PET-MAD-S 1.6 (machine-learned potential) gives a sheet of Mg3BrCl5 (remark: doubtful: the cell and its end members may not have kept one structure) an energy of mixing from MgCl2 and MgBr2 as such sheets of 1.095 meV/atom.

r²SCAN+D3(BJ) predicts that a freestanding sheet of Mg$_3$Br$_4$Cl$_2$ (remark: doubtful: it includes the strain energy of another functional's geometry) has an energy of mixing from MgCl2 and MgBr2 as such sheets of 2.327 meV/atom.